{"compound": "tetragonal rutile tin(IV) oxide", "system": "Tc substitutional on Sn (Tc_Sn), in its lowest form at each charge", "method": "HSE06", "remark": "not checked against measurements", "Ω_rel for q = +2 with EF at the valence-band maximum [Å3]": -5.6, "relaxation volume in charge state +2 with the Fermi level at the conduction band minimum [Å3]": 12.1}
{"compound": "polar orthorhombic (Pca21) Hf0.5Zr0.5O2 with Mg on 6.25% of the cation sites and Nb on 12.5% of the cation sites", "system": "stress-free, one quasi-random Hf13Zr13Nb4Mg2O64 cell, single domain, axis 1 the long one and 3 along the polarization as counted from fluorite", "method": "PBEsol", "remark": "not checked against measurements", "stiffness coefficient C11 [GPa]": 338, "stiffness coefficient C22 [GPa]": 365, "stiffness coefficient C33 [GPa]": 361, "stiffness coefficient C23 [GPa]": 120, "stiffness coefficient C13 [GPa]": 97, "stiffness coefficient C12 [GPa]": 131}
{"compound": "GaN (gallium mononitride)", "system": "Sn–H complex (Sn_Ga–H_i), charge +1, spin 1/2, about Cs symmetry, nucleus: Sn with 3 N at 2.07 to 2.08 Å, part of the defect and with the most spin", "method": "HSE06", "remark": "this charge is never the stable one; the isotropic part lacks core polarization", "a_iso(¹¹⁹Sn) [MHz]": -10971, "axial component b of the tin-119 hyperfine tensor (A∥ = A_iso + 2b) [MHz]": -300}
{"compound": "W (wolfram)", "space_group": "No. 223", "system": "Ag at an interstitial site (Ag_i)", "method": "optB86b-vdW on r2SCAN geometries", "remark": "not checked against measurements", "E_sol(Ag) vs. bulk Ag [eV]": 9.16}
{"compound": "non-crystalline In-Ga oxide of metal composition In:Ga = 1:1", "system": "O atom (bonded to 2 In and 1 Ga; to 1 In and 2 Ga without the defect; 2.62 Å from the defect) at interstitial H (charge +1; as a hydroxyl; nearest metals In at 2.5 Å, In at 2.6 Å, In at 2.7 Å, Ga at 2.8 Å and Ga at 2.8 Å)", "method": "r2SCAN", "remark": "not checked against measurements; a learned potential made the glass; includes a lasting rearrangement of the glass; without the cell's charged background, about 0.2 eV higher per unit of positive charge; with the core hole its sign may differ", "O 1s binding energy shift in the initial-state approximation, relative to the O mean in the pristine film [eV]": -0.27, "O 1s binding energy shift without final-state effects, relative to the same atom in the absence of the defect [eV]": -0.10}
{"compound": "SiO2 on 4H-SiC(0001) and (000-1)", "system": "Si atom (bonded to 3 O at 1.60 to 1.61 Å and 1 F at 1.60 Å; bonded to the added F; 2.6 Å into the amorphous SiO2 from the interface at the Si face (0001) of 4H-SiC) at an O vacancy with added F (charge 0; spin moment 1 μB; 1.0 Å into the amorphous SiO2 from the interface at the Si face (0001) of 4H-SiC) in a stack", "method": "PBEsol ΔSCF on HSE06 geometries", "remark": "atoms' shifts narrowly missed their lab check; one small model of the interface; the frozen core made Si's shifts 12% too large in test molecules", "ΔEB^initial(Si 2p) vs. the same atom without the defect [eV]": 0.64, "final-state (screening) contribution to the Si 2p binding energy shift relative to the same atom in the defect-free structure [eV]": 0.02}
{"compound": "hexagonal boron nitride", "system": "N–O complex (N_B–O_N), at the measured lattice, charge +1, Cs symmetry, atom: the defect's O, with 2 B as neighbours", "method": "r2SCAN", "highest local vibrational mode (LVM) frequency with only this atom allowed to move [cm⁻¹]": 920, "second-highest vibrational wavenumber from the single-atom partial Hessian (all other atoms frozen) [cm⁻¹]": 671, "Einstein wavenumber along the softest principal axis (all other atoms fixed) [cm⁻¹]": 399}
{"compound": "GaP (gallium monophosphide)", "system": "Ga on the P site (Ga_P), charge -1, spin 1/2, about Cs symmetry, nucleus: Ga with 4 Ga at 2.35 to 2.52 Å, part of the defect and with the most spin", "method": "PBEsol on HSE06 geometries", "atomic spin population (Voronoi partitioning) [electrons]": 0.223}
{"compound": "splitting of adsorbed Al(CH3CH(CH2)CH3)2I into surface-bound Al(CH3CH(CH2)CH3)2 and one iodine adatom on the aluminum-terminated (110) face of Al3Ti", "method": "harmonic transition-state theory on optB88-vdW//rev-vdW-DF2", "remark": "the same calculation in rev-vdW-DF2 missed its lab check on barriers; no saddle, as the path falls straight to the products; further bonds break past the saddle", "log10 of the forward rate constant in s⁻¹ at 200 °C": 12.3, "log10 of the forward rate constant in s⁻¹ at 300 °C": 12.3, "log10 of the forward rate constant in s⁻¹ at 400 °C": 12.3, "log10 kb (s⁻¹ per site, unit coverages) at 300 °C": 9.8}
{"compound": "cleavage reaction N2H4(a) → 2 NH2(a) on the CO-covered Mo(110) facet (12.5 CO per square nanometre)", "system": "1.12 nm² cell", "method": "r2SCAN+rVV10//rev-vdW-DF2", "remark": "not checked against measurements", "reaction energy with each species adsorbed separately [eV]": -1.79}
{"compound": "InP (indium monophosphide)", "system": "vacancy-assisted diffusion of substitutional As on P sites, path: the lowest for long-range travel, charge -1", "method": "r2SCAN", "remark": "a rival form or path lies close; this method missed its lab check", "activation volume for migration (positive when the barrier increases with pressure) [Å3]": 6.9, "strain derivative of the migration barrier for biaxial strain in the (001) plane (tensile positive), minimum over orientations [meV/%]": -120, "strain derivative of the migration barrier for biaxial strain in the (001) plane (tensile positive), maximum over orientations [meV/%]": 117, "minimum strain derivative of the migration barrier over orientations, uniaxial stress along [110] (tensile strain positive) [meV/%]": -97, "highest change in migration barrier per unit tensile strain over all orientations, uniaxial stress along [110] [meV/%]": 95}
{"compound": "MFM capacitor of wurtzite-structure Al0.67Sc0.33N (0001) on Mo(110) and under W(110), with the electrodes shorted", "system": "8 cation planes thick, ordered alloy with zigzag chains of the rarer cation, bcc Mo and bcc W strained to fit the film, abrupt single-domain model, at the bottom electrode", "method": "LDA on r2SCAN+rVV10 geometries", "remark": "the same calculation in r2SCAN+rVV10 missed its lab check; includes any change in the interface's bonding", "electron barrier change ΔΦn upon polarization switching (away from the electrode minus toward it) [eV]": -0.28}
{"compound": "MgO (magnesium monoxide)", "system": "Na–Sc complex (Na_Mg–Sc_Mg), in its lowest form at each charge", "method": "HSE06", "remark": "not checked against measurements", "Ω_rel at q = 0 [Å3]": 8.4, "lower bound over defect orientations of the formation energy change per unit tensile biaxial strain in the (001) plane, defect charge 0 [meV/%]": -122, "maximum dE_f/dε over defect orientations for biaxial tensile strain in the (001) plane, charge state 0 [meV/%]": -112, "dE_f/dε for uniaxial stress ∥ [110] (ε > 0 in tension, q = 0, min. over orientations) [meV/%]": -58, "strain sensitivity of the defect formation energy under [110] uniaxial tensile stress, signed maximum over orientations (q = 0) [meV/%]": -53}
{"compound": "4H-carborundum", "space_group": "No. 186", "system": "Ru substitutional on Si (Ru_Si), on the hexagonal site of Si, net spin 1 μB at charge +1 and 0 μB at charge 0", "method": "r2SCAN", "generalised configuration coordinate offset ΔQ between the +1 and 0 charge states [amu^½ Å]": 0.48, "largest atom displacement on changing charge state, +1/0 [Å]": 0.04}
{"compound": "OH-covered a-SiO2 with 4.1 OH sites per nm²", "system": "reaction O-H* + O-Al(NMe2)2* → (O)2Al(NMe2)* + HNMe2 (later ligand exchange; following O-H* + Al(NMe2)3 → O-Al(NMe2)2* + HNMe2; the grafted Al is bonded to one O and one OH of the surface), 1.45 nm² cell", "method": "RPBE//r2SCAN+rVV10", "remark": "not checked against measurements; may be largely strain; one patch of a glass that a learned potential made", "energy of reaction including desorption of the gaseous product [eV]": 0.88, "ΔE_rxn to the adsorbed products, prior to product desorption [eV]": -0.22, "energy cost of releasing the product molecule from the surface into the gas phase [eV]": 1.10}
{"compound": "TaN (tantalum(III) nitride)", "space_group": "No. 187", "system": "Os at an interstitial site (Os_i)", "method": "RPBE on r2SCAN geometries", "remark": "not checked against measurements", "E_sol(Os) vs. bulk Os [eV]": 12.27}
{"compound": "WSe2 (tungsten(IV) selenide)", "space_group": "No. 194", "system": "2H polytype, in tension along [10-10], other stresses relaxed", "method": "HSE06 on r2SCAN+rVV10 geometries", "remark": "the same calculation in r2SCAN+rVV10 missed its lab check", "ideal strength in tension, estimated at the strain where the r2SCAN+rVV10 stress peaks [GPa]": 24.5}
{"compound": "GaInAs2", "system": "Ga primary knock-on atom (PKA), CuAu-ordered zinc blende structure, bonded to 4 As, 144-atom cell at 0 K, kicked along [0.33 -1 -0.5], 25° from pointing at a bonded neighbour, on a line that passes 1.0 Å from the As atom 2.3 Å ahead, one trajectory after a recoil of 11.9 eV", "method": "r2SCAN molecular dynamics", "distance of the primary knock-on atom (PKA) from its initial position at 6.96 fs [Å]": 0.40, "distance of the primary knock-on atom (PKA) from its initial position at 8.99 fs [Å]": 0.51, "distance of the primary knock-on atom (PKA) from its initial position at 13.29 fs [Å]": 0.73, "distance of the primary knock-on atom (PKA) from its initial position at 18.23 fs [Å]": 0.94, "distance of the primary knock-on atom (PKA) from its initial position at 27.94 fs [Å]": 1.22, "distance of the primary knock-on atom (PKA) from its initial position at 40.45 fs [Å]": 1.50}
{"compound": "GaMe3 adsorbed on bare monoclinic ZrO2(001)", "system": "coverage 0.93 per nm², intact", "method": "rev-vdW-DF2//r2SCAN+rVV10", "remark": "not checked against measurements; the surface is metastable, as it has a lower form", "adsorption energy (negative if bound) [eV]": -1.21}
{"compound": "orthorhombic diantimony triselenide", "space_group": "No. 62", "system": "Li substitutional on Sb (Li_Sb), on the 4c site with 6 Se neighbours at a mean 2.95 Å", "method": "r2SCAN+rVV10", "Bader charge on Li for defect charge state q = 0 [e]": 0.90, "Bader charge on Li for defect charge state q = -2 [e]": 0.90}
{"compound": "SnSSe monolayer (S-Sn-Se from the bottom) on ZrS2, the upper layer displaced by 1/6 of the long diagonal of the cell relative to AbC CbA stacking", "system": "sites lettered from the bottom, anions in capitals, strained to a common lattice, AbC AcB is at 1/3", "method": "r2SCAN+rVV10", "remark": "not checked against measurements", "ΔE vs. AbC AcB stacking [meV per unit cell]": 47.34, "interlayer gap Δz between the interfacial atomic planes [Å]": 3.385, "potential step ΔV (upper minus lower vacuum) [mV]": 366.3}
{"compound": "amorphous In-Ga-Zn oxide (In:Ga:Zn = 1:1:2)", "system": "O atom (bonded to 1 In, 1 Ga and 1 Zn; 2.74 Å from the defect) at an O vacancy holding two H (charge 0; as two H on metals; the missing O was bonded to 1 Ga and 2 Zn; nearest metals Ga at 1.9 Å, Zn at 1.9 Å, Zn at 2.1 Å, Zn at 3.1 Å and Ga at 3.3 Å)", "method": "r2SCAN", "remark": "not checked against measurements; a learned potential made the glass; with the core hole its sign may differ", "O 1s binding energy shift in the initial-state approximation, relative to the O mean in the pristine film [eV]": 0.14, "O 1s binding energy shift without final-state effects, relative to the same atom in the absence of the defect [eV]": -0.08}
{"compound": "amorphous In-Ga-Zn oxide (In:Ga:Zn = 2:1:2)", "system": "Zn atom (bonded to 5 O; 3.24 Å from the defect) at an O vacancy (charge 0; the missing O was bonded to 2 In, 1 Ga and 1 Zn; nearest metals Zn at 1.5 Å, Ga at 1.6 Å, In at 2.7 Å, In at 2.7 Å and Zn at 3.2 Å)", "method": "r2SCAN", "remark": "not checked against measurements; a learned potential made the glass; with the core hole its sign may differ", "Zn 1s binding energy shift in the initial-state approximation, relative to the Zn mean in the pristine film [eV]": -0.36, "Zn 1s binding energy shift without final-state effects, relative to the same atom in the absence of the defect [eV]": -0.07}
{"compound": "the aqueous cleavage of the Si-Si bond of Si(OH)3-SiH2CH3 (a cluster model of carbon-doped silicon) by water", "system": "3 further explicit waters, in pure water, associative path", "method": "LC-ωPBE-D3(BJ)/SMD//B3LYP-D4", "remark": "this method missed its lab check", "Gibbs free energy of the reactant complex relative to the separated reactants at 25 °C [kJ mol⁻¹]": 14.6, "Gibbs free energy of the first transition state (Si-O bond formation and 3 H transfers) relative to the separated reactants at 25 °C [kJ mol⁻¹]": 109.6, "Gibbs energy of the addition intermediate at 25 °C measured from the isolated reactants [kJ mol⁻¹]": 54.9, "free energy of the second transition state (Si–Si bond breaking, 4 hydrogen transfers) with respect to the isolated reactants at 25 °C [kJ mol⁻¹]": 139.6, "ΔG of the product complex vs. separated reactants (25 °C) [kJ mol⁻¹]": -92.2}
{"compound": "splitting of the Si–Cl bond in Si(SiH3)3–Cl (a cluster mimicking Si after halogen-based etching) on reaction with NH3 under aqueous conditions", "system": "3 further explicit waters, etchant at 1 mol/L, associative path", "method": "ωB97M-V/SMD//B3LYP-D4", "remark": "this method missed its lab check; no saddle was found, so a constrained structure stands in for it", "ΔE(TS2, Si–Cl cleavage) relative to separated reactants [kJ mol⁻¹]": -31.7}
{"compound": "an O vacancy with added 2 H near the interface of HfO2/SiO2 on Si0.75Ge0.25(001) strained to Si", "system": "1.3 Å into the amorphous SiO2 from interface 1, the upper (001) face of Si0.75Ge0.25 against SiO2", "method": "HSE06", "remark": "one site in one model; shallow levels aren't counted", "thermodynamically stable charge state for all Fermi levels in the Si0.75Ge0.25 gap [e]": 0.00}
{"compound": "beta-trisilicon tetranitride", "system": "Rh substitutional on Si (Rh_Si), charge 0, spin 1/2, about Cs symmetry, nucleus: Si with 4 N at 1.71 to 1.72 Å, 3.11 Å from the atom with the most spin", "method": "HSE06", "remark": "the isotropic part lacks core polarization", "A_iso(²⁹Si) [MHz]": -9.98, "anisotropic ²⁹Si hyperfine constant b (A∥ = a + 2b) [MHz]": -1.73}
{"compound": "non-crystalline Ga-Zn oxide of metal composition Ga:Zn = 5:1", "system": "O atom (bonded to 3 Ga at 1.85 to 1.94 Å), defect-free, quenched sample 4", "method": "HSE06 on r2SCAN geometries", "remark": "such values missed their lab check; a learned potential made the glass", "C_Q (e²qQ/h) of ¹⁷O [MHz]": 6.90}
{"compound": "a 5-atom Zn cluster on bare Ge(100), with buckled dimers (p(2×2))", "system": "lowest form found, unreacted with the surface", "method": "rev-vdW-DF2", "remark": "the same calculation in r2SCAN+rVV10 missed its lab check; may include a change of the surface itself", "ΔE for detaching one adatom to infinite separation on the surface [eV]": 0.35}
{"compound": "Si32C16O48H32 model of organosilicate glass (SiCOH) in which one bridge in four is CH2", "system": "reaction Si-C + HBr → Si-Br + H-C of one molecule with one Si-C bond, at one 1.85 Å bond picked as typical, with the attacked Si bonded to 2 O and 2 C, and the leaving C to 2 H and 2 Si at angles of 109°, 109° and 110° to the bond", "method": "r2SCAN+rVV10", "remark": "this method missed its lab check on reaction energies; the glass is a bond-switching model", "Gibbs energy of reaction ΔrG (25 °C, all partial pressures 1 bar) [eV]": 0.99, "Gibbs energy of reaction ΔrG (400 °C, all partial pressures 1 bar) [eV]": 1.56, "Gibbs energy of reaction ΔrG (900 °C, all partial pressures 1 bar) [eV]": 2.30}
{"compound": "Nb2N (niobium subnitride)", "space_group": "No. 162", "system": "Pt substitutional on N (Pt_N), the lowest of the inequivalent sites", "method": "PBEsol on r2SCAN geometries", "remark": "not checked against measurements", "heat of solution of platinum (references: bulk Pt, N2) [eV]": 7.18}
{"compound": "amorphous oxide with a metal composition of In:Ga:Zn = 4:1:1", "system": "O atom (of a hydroxyl; neighbours Zn at 2.07 Å (which has 5 O), In at 2.25 Å (6 O), In at 2.31 Å (6 O); H at 0.969 Å; 0.97 Å from the defect) at interstitial H (charge -1; as a hydroxyl; nearest metals Zn at 2.4 Å, In at 2.5 Å, Zn at 2.7 Å, In at 2.8 Å and In at 3.0 Å)", "method": "r2SCAN", "remark": "such values missed their lab check; a learned potential made the glass; it may ionize in a larger cell; metals trap two of the electrons, and in HSE06 such forms are almost never as stable as charge +1", "C_Q (e²qQ/h) of ¹⁷O [MHz]": -6.69, "asymmetry parameter of the nuclear quadrupole interaction": 0.22}